Calculated properties

We ran DFT (r2SCAN) on N on O's site next to N on O's site in InGaZnO4 (P2/m) (Ga and Zn ordered in rows, charge +3, C1 symmetry, atom: one of the defect's two N, with 1 N and 1 In as neighbours) (remark: further local modes may be missing) and found that its bond angle N-N-In is 120 degrees.